1. BaSr2Nb6F20 [C2/c]: PBEsol net spin moment 0.00 μB per atom
2. Cu4InGa11As8S8 [P-4m2]: r2SCAN net spin moment 0.00 μB per atom